{"compound": "NaLu₆Bi₂MgTe₆", "space_group": "P3m1, #156", "method": "r2SCAN", "G [GPa]": 23, "Young's modulus E [GPa]": 59}